With r²SCAN+rVV10 + SOC, we obtain for substitutional V on the W site next to a vacancy of Se in a freestanding 2H-WSe₂ monolayer (remark: a carrier spreads over the cell; such values missed their lab check) an acceptor level (-/0) above Ev of 0.36 eV, an acceptor level (-/0) below Ec of 1.06 eV and a vacuum-referenced (0/-1) charge transition level of -4.73 eV.
Calculations on a free-standing Hf₀.₅Zr₀.₅O₂ slab (parent phase: tetragonal P42/nmc, orientation: (001), cation layers: 6) (indices based on a 3.6 × 3.6 × 5.2 Å unit cell, alternating Hf/Zr layers, 1 extra O (peroxo) per 26 Å² on each side) with one-shot HSE06 on r²SCAN+rVV10 orbitals and geometries (remark: not checked against measurements; the k-mesh can miss a band edge) yield a mean electron affinity χ of the two faces, referenced to the bulk conduction band minimum of 2.88 eV.
Calculations on an Al atom (bonded to 2 C and Cl, and to Si of the surface) of intact adsorbed AlMe2Cl on clean Si(100)-p(2×2) surface with asymmetric dimers (adsorption density 0.85 nm⁻²) with PBEsol ΔSCF on r²SCAN+rVV10 geometries (remark: not checked against measurements; partly dissociated, with a bond stretched by over 18%; at best metastable, as a reacted form is lower) yield a ΔBE(Al 2p3/2) vs. Al bonded to 2 C and Cl in AlMe2Cl(g) of -2.46 eV.
With DFT (r2SCAN), we obtain for Re substituting for Zr in monoclinic zirconia (net spin moment: 2 μB for charge +1, 3 μB for charge 0) (remark: this method missed its lab check) a donor level (0/+) above Ev of 2.43 eV and a donor level (0/+) below Ec of 1.73 eV.
Calculations on a Ga atom (neighbours O at 1.82, 1.85 and 1.93 Å; H at 1.55 Å; nearest metal In at 3.00 Å; 1.55 Å from the defect) at an O vacancy holding two H (charge 0; as two H on metals; the missing O was bonded to 2 Ga and 1 Zn; nearest metals Ga at 1.9 Å, Zn at 2.1 Å, Ga at 2.2 Å, In at 3.4 Å and Ga at 3.7 Å) in amorphous InGaZnO4 of low density (5.24 g/cm³) with DFT (r2SCAN) (remark: not checked against measurements; a learned potential made the glass; with the core hole its sign may differ) yield a ΔEB(Ga 1s, initial state) with respect to the pristine-film Ga average of 0.42 eV and a defect-induced initial-state shift in the Ga 1s binding energy of the same atom of 0.12 eV.
With DD-RSH-CAM + a hydrogenic model with r²SCAN's band mass, we obtain for As on Te's site in α-GeTe (R3m) (remark: spin-orbit coupling matters here, and is left out; this method missed its lab check) an acceptor level (-/0) above Ev of 0.00 eV and an acceptor level (-/0) below Ec of 0.55 eV.
Calculations on YCu₂Si₂ (I4/mmm) (DFT-r2SCAN optimised crystal structure) with r²SCAN + SOC + Boltzmann transport with a constant mean free path (remark: the same calculation in r2SCAN missed its lab check) yield an ordinary Hall effect (OHE) coefficient in a weak a-axis magnetic field at 295 K (negative for electrons) of 3.73 ×10⁻¹⁰ m³/C, a RH (ordinary, B → 0, B ∥ c, T = 295 K, negative if electron-like) of 2.44 ×10⁻¹⁰ m³/C and an ordinary Hall effect (OHE) coefficient averaged over orientations at 295 K (weak field, negative for electrons) of 3.30 ×10⁻¹⁰ m³/C.
With DFT-PBEsol, we obtain for polar orthorhombic (Pca21) HfO2 with Ba on 6.25% of the cation sites and compensating vacancies on 3.12% of the O sites ((001) film at +2% biaxial strain, one quasi-random Hf30Ba2O62 cell, single domain, axis 1 the long one and 3 along the polarization as counted from fluorite) (remark: not checked against measurements) a stiffness coefficient C11 of 219 GPa, a stiffness coefficient C22 of 293 GPa, a stiffness coefficient C33 of 302 GPa, a stiffness coefficient C23 of 83 GPa, a stiffness coefficient C13 of 60 GPa and a stiffness coefficient C12 of 54 GPa.
Calculations on an In atom (bonded to 6 O at 2.16 to 2.24 Å) in amorphous 4:2:3 indium-gallium-zinc oxide (defect-free, melt-quenched sample 3) with LAK on r²SCAN geometries (remark: such values missed their lab check, which had only other elements; a learned potential made the glass) yield a C_Q(¹¹⁵In) of -110 MHz.
With ωB97X-D3(BJ), we obtain for gaseous RuH(NHSi(NH2)3)(C6H6) a μ of 1.87 D.
With r²SCAN + T-matrix and Boltzmann transport, we obtain for H in an interstitial position in zinc-blende aluminum arsenide (F4̄3m) (charge state -1, free-carrier scattering neglected) (remark: this method missed its lab check on dopants that give free carriers; the defect's scattering is probably a little low) a lattice thermal conductivity at 300 K for a defect concentration of 1 × 10¹⁷ cm⁻³ of 100 W/m-K, a phonon heat conductivity for 1 × 10¹⁸ defects per cubic centimetre at 300 K of 98.3 W/m-K, a lattice thermal conductivity at 300 K for a defect concentration of 1 × 10¹⁹ cm⁻³ of 83.3 W/m-K, a κph (T = 300 K, N_def = 1 × 10²⁰ cm⁻³) of 44.5 W/m-K and a lattice thermal conductivity (LTC) with 1 × 10^21 defects/cm^3 at T = 300 K of 17.8 W/m-K.
With LC-ωPBE-D3(BJ)/SMD//B3LYP-D4, we obtain for the aqueous cleavage of the Si-O bond of Si(CH=CH2)(OH)2-OSiH3 (a cluster model of a low-k film or a silane's monolayer) by water (associative route in pure H₂O, 3 explicit waters in addition to the reactants) (remark: this method missed its lab check; the change with temperature is unreliable) a log₁₀(k_TST/s⁻¹) per bond (pure H₂O, 80 °C) of -3.5 and a log₁₀(k_TST/s⁻¹) per bond (pure H₂O, 160 °C) of -2.3.
Calculations on the reaction MoO2(acac)2 → MoO(acac)2* + O* (MoO2(acac)2 = bis(acetylacetonato)dioxomolybdenum) on clean Mo(110) surface (supercell area 1.54 nm², p_gas = 10 Pa) with transition-state theory on r²SCAN+rVV10 (remark: this method missed its lab check on sticking probabilities; a higher saddle may lie on the way; a lower path may exist; a structure isn't fully relaxed; an unconfirmed saddle; other bonds change too; the adsorbed molecule has a nearly broken bond; with estimated vibrations) yield a base-10 logarithm of the per-site net rate in s⁻¹ at 150 °C, assuming no competing reactions of 4.2, a base-10 logarithm of the per-site net rate in s⁻¹ at 250 °C, assuming no competing reactions of 4.1, a base-10 logarithm of the per-site net rate in s⁻¹ at 350 °C, assuming no competing reactions of 4.1 and a base-10 logarithm of the per-site net rate in s⁻¹ at 450 °C, assuming no competing reactions of 4.0.
Calculations on TiBr₄ + Si₂H₆ → Ti(SiH₃)Br₃ + SiH₃Br (silylation, gas phase) with ωB97X-D3(BJ) yield a distance between the newly bonded Ti and Si atoms in the first product of 2.50 angstrom, a Mayer bond order between the newly bonded Ti and Si atoms in the first product of 0.96, a charge on Ti in the first product from Hirshfeld population analysis of 0.27 e, a Si-Br distance (new bond, second product) of 2.21 angstrom, a Si-Br Mayer BO (bond formed, product 2) of 1.13 and a Hirshfeld charge at the Si center of the second product of 0.31 e.
With ωB97M-V/SMD//B3LYP-D4 with no outer waters, we obtain for [La(C₂H₆O₇P₂)(H₂O)₆]⁺(aq) (square antiprismatic, singlet, ligand bound by 2 phosphoryl O, protonated at alcohol O and phosphoryl O ×2; ligand, in any protonation state: 1-hydroxyethane-1,1-diphosphonate) an energy of the highest occupied molecular orbital of -9.837 eV, an energy of the lowest unoccupied molecular orbital (which may be diffuse) of 0.330 eV, a ΔE_solv (continuum model) of -589.7 kJ mol⁻¹ and a dipole moment relative to the centre of mass of 30.15 D.
Calculations on CsCl-type ruthenium monosilicide (monocrystalline with (110) top facet, current flow in the plane of that facet and normal to [001], zero surface specularity) with r²SCAN + a Boltzmann size-effect model (remark: not checked against measurements; its bulk resistivity comes from a calculation that missed its lab check) yield a thin-film resistivity at 295 K and 5 nm thickness of 19.6 μΩ·cm, a thin-film resistivity at 295 K and 10 nm thickness of 12.9 μΩ·cm and a thin-film resistivity at 295 K and 20 nm thickness of 9.00 μΩ·cm.
Calculations on gaseous SnMe3(OSiMe3)⁺ (doublet, cation of: trimethyl(trimethylsiloxo)tin) with ωB97X-D3(BJ) yield a shortest centre–ligand Sn–C bond distance of 2.104 angstrom, a longest Sn(center)–C(ligand) distance of 2.117 angstrom, a distance between the tin and oxygen atoms of 2.062 angstrom, a smallest C–Sn–C valence angle of 115 °, a widest C–Sn–C angle of 118 ° and a C–Sn–O interatomic angle of 101 °.
Calculations on Al-terminated L12 Al3Li(100) with a flat, clean surface (primitive surface unit cell) with LAK + Boltzmann transport (remark: the same calculation in r2SCAN missed its lab check on pure metals) yield a surface diffuseness 1 − p (0 = fully specular) of 0.062, a (ρ_film − ρ0)·t/2 for a thick film with two identical surfaces of 0.97 μΩ cm nm, a pre-relaxation diffuseness 1 - p of electron scattering (0 if perfectly specular) of 0.063 and a resistivity increase due to surface scattering times film thickness, per surface, for thick films with specularity set to zero of 15.73 μΩ cm nm.
Calculations on a Zn atom (bonded to 5 O; 2.73 Å from the defect) at interstitial H (charge -1; as H on metal; nearest metals In at 1.9 Å, In at 1.9 Å, In at 2.4 Å, Zn at 2.7 Å and In at 3.0 Å) in amorphous 10:1:1 indium-gallium-zinc oxide with LAK on r²SCAN geometries (remark: such values missed their lab check; a learned potential made the glass; usually not the lowest form at this charge) yield a ⁶⁷Zn quadrupolar coupling constant C_Q of -17.0 MHz.
With transition-state theory on PBEsol, we obtain for an isolated Rh adatom at an Mn-alloyed B-type step edge on Rh(111) (Mn in alternate edge sites) (remark: the same calculation in r2SCAN+rVV10 missed its lab check on barriers; the adatom is metastable, as it's lower once it enters or rearranges the surface; the added element's arrangement is assumed) an on-terrace surface-diffusion hopping rate per path at 25 °C of 1.2e+09 s⁻¹, an on-terrace surface-diffusion hopping rate per path at 100 °C of 5.4e+09 s⁻¹, an on-terrace surface-diffusion hopping rate per path at 250 °C of 3e+10 s⁻¹ and an on-terrace surface-diffusion hopping rate per path at 400 °C of 7.9e+10 s⁻¹.
With optB88-vdW//rev-vdW-DF2, we obtain for the reaction Al(Me-amd)* → Al* + Me-amd* on Al-terminated θ-CuAl2(001) precovered with 10.9 Al per nm² (1.46 nm² cell, Me-amd: N,N'-dimethylacetamidinate) (remark: the same calculation in rev-vdW-DF2 missed its lab check on clean surfaces' barriers; an adsorbed state may be short-lived; the saddle has no imaginary mode on a rigid slab; the surface itself rearranges) a transition-state energy relative to the separately adsorbed products of 0.76 eV.
With PBEsol ΔSCF on r²SCAN+rVV10 geometries, we obtain for a Cl atom (in ClMoO2; bonded to Mo, and to Y of the surface) of reacted MoO2Cl2 (split into ClMoO2 (on O and Y) and Cl (on Y)) on bare (111) slab of bixbyite-phase Y₂O₃ (adsorption density 0.52 nm⁻²) (remark: not checked against measurements; other products may be lower) a Cl 2p3/2 CLS vs. Mo-bonded Cl in gas-phase MoO₂Cl₂ of -3.19 eV.
Calculations on a Zn atom (bonded to 4 O; 3.91 Å from the defect) at an O vacancy holding one H (charge -1; as H on metal; the missing O was bonded to 1 In and 3 Zn; nearest metals Zn at 2.0 Å, Zn at 2.1 Å, Zn at 2.4 Å, In at 2.5 Å and Zn at 3.1 Å) in indium zinc oxide (amorphous, 1 In per 3 Zn) with HSE06 on r²SCAN geometries (remark: such values missed their lab check; a learned potential made the glass; it may ionize in a larger cell; metals trap two of the electrons, and in HSE06 such forms are almost never as stable as charge +1; includes a lasting rearrangement of the glass) yield a ⁶⁷Zn quadrupolar coupling constant C_Q of -15.8 MHz.
Calculations on an N dangling bond (backed by two Si and one Ga) near the interface of Si3N4 on the polar faces of Al0.25Ga0.75N (1.4 Å into the amorphous Si3N4 from interface 1, the metal face, (0001), of Al0.25Ga0.75N against Si3N4) with hybrid DFT (HSE06) (remark: one site in one model; the glass itself may hold the carrier; this method missed its lab check) yield a vertical trap level above EV of Al₀.₂₅Ga₀.₇₅N, charge state 0 → -1 of 1.67 eV, a lattice relaxation energy following the vertical 0 → -1 transition of 0.90 eV and a ΔQ between the relaxed geometries of charge states 0 and -1 of 1.9 amu^½ Å.
Calculations on the gas-phase protolysis GeCl4 + CH3OH → GeCl3OCH3 + HCl with ωB97X-D3(BJ) yield an activation entropy ΔS‡ at 298 K and 1 bar for the singlet pathway from isolated reactants of -152.6 J/(mol K) and a ΔZPE‡ (singlet, relative to separated reactants) of -3.9 kJ mol⁻¹.
With DD-r²SCAN, we obtain for Zn substituting for Si in 3C-silicon carbide (lowest formation energy configuration for each q) (remark: not checked against measurements) a P_min (q = -1, EF at VBM), lowest principal value of the elastic dipole tensor Pij (P > 0 for expansion) of 3.4 eV, a second-largest principal value of the elastic dipole tensor Pij at q = -1 with the Fermi level at the valence band edge (positive sign for expansion) of 10.3 eV and a largest elastic dipole eigenvalue at charge -1, Fermi energy at the valence-band maximum (positive if the lattice expands) of 10.3 eV.
With r²SCAN+rVV10, we obtain for tetrakis(dimethylamido)hafnium adsorbed on a full inhibitor layer of butanethiol (bound by BuSH → C4H9* + S* + ½ H2; 2.7 per nm²) on bare W(110) (1.48 nm² cell) a nearest-neighbor distance from the molecule's Hf to inhibitor H of 3.25 angstrom, a vertical position of the precursor's Hf atom relative to the topmost non-hydrogen atom of the unperturbed layer, positive above of 2.2 angstrom and a Bader charge of the adsorbate of 0.01 e.
With DFT (r2SCAN), we obtain for an O atom (bonded to 2 In, 1 Ga and 1 Zn; to 1 In, 1 Ga and 1 Zn without the defect; 3.90 Å from the defect) at interstitial H (charge +1; as a hydroxyl; nearest metals Zn at 2.5 Å, In at 2.6 Å, In at 2.7 Å, In at 2.9 Å and In at 3.2 Å) in amorphous 2:1:1 indium-gallium-zinc oxide (remark: such values missed their lab check; a learned potential made the glass) a ¹⁷O QCC (C_Q) of -2.22 MHz and an asymmetry parameter of the nuclear quadrupole interaction of 0.79.
Calculations on Os on the Al site in Os₂Al₃ (I4/mmm) (mult. 4, site sym. 4mm) with DFT (r2SCAN) yield a relaxation volume V_rel calculated with a supercell of 125 lattice sites of 2.8 Å³, a Bader net charge of the osmium atom in the antisite defect of -0.69 e and a local magnetic moment on the Os antisite atom of 0.68 Bohr magnetons.
Calculations on the gas-phase oxidative addition MoCp2 + SiH2Cl2 → MoH(SiHCl2)Cp2 with ωB97M-V//ωB97X-D3(BJ) (remark: this method missed its lab check on activation energies) yield an activation enthalpy ΔH‡ at 298 K for the triplet pathway from isolated reactants of 9.2 kJ mol⁻¹.
Calculations on one Cr atom adsorbed on the Ta-terminated side of a clean θ-TaN(0001) slab with RPBE (remark: the same calculation in r2SCAN+rVV10 missed its lab check on barriers) yield a surface migration energy by the hopping mechanism, easiest direction of 0.102 eV.
Calculations on Zn in an interstitial position in cubic diamond (carbon) (BTE-RTA, T = 300 K, q = +2, n_def = 1e20 cm⁻³, carrier-phonon scattering not included) with PBEsol (partly with r²SCAN force constants) + T-matrix and Boltzmann transport (remark: the same calculation in r2SCAN missed its lab check on dopants that give free carriers; may not be converged in the phonon mesh; from a small supercell, whose images affect the defect strongly) yield a frequency below which phonons contribute 50% of κL of 9.8 THz and a phonon mean-free-path threshold below which 50% of heat conduction occurs of 110 nm.